Simulation summary

formula	system	method	remark	initial-state In 3d BE shift vs. pristine bulk (one atom, 2.9 Å from defect center) [eV]	initial-state In 3d BE shift vs. pristine bulk (one atom, 3.9 Å from defect center) [eV]	initial-state In 3d core-level shift (CLS) in binding energy vs. pristine bulk, mean over 2 atoms 4.2 Å from the defect centre [eV]	initial-state In 3d BE shift vs. pristine bulk (one atom, 4.5 Å from defect center) [eV]	initial-state In 3d BE shift vs. pristine bulk (one atom, 5.2 Å from defect center) [eV]
c-In$_{2}$O$_{3}$	Ga-Si pair (Ga$_\text{In}$–Si$_\text{In}$), net charge +1, at the In lattice position having 6 O atoms 2.13 to 2.23 Å away	r2SCAN meta-GGA	such values missed their lab check, which had only other elements	0.52	0.27	0.66	0.15	0.11